Within HSEsol, a (11-20)-oriented Sn3Cu2Au surface (No. 148) (t_film = 10.9 Å) is found to have a computed VBM–CBM gap of 0.00 eV.
AlTi8 (No. 139) was studied in HSE03, where its N(E) within ~0.2 eV of E_F equals 0.816 states/eV per atom.
a (100)-oriented AgNaN2O4 surface (No. 43) (t_film = 7.7 Å) was studied in PBEsol, where its avg. NN distance r_NN equals 1.503 Å, its z_max − z_min of the slab's atomic positions equals 6.579 Å and its minimum interatomic distance equals 1.249 Å.
Within HSE06, the (110) surface of Ga3PAs2 (C2221) (15.9 Å film) is found to have a valence band maximum below the vacuum level of 5.24 eV.